DFT results

When tetragonal Au4 Hf1 Sc1 (P4/mmm, tetragonal) is calculated with r²SCAN, the E_f is -0.8 eV per atom.
When FeAlH6 (R-3) is calculated with GGA-PBEsol, the E_f is 0.1 eV per atom.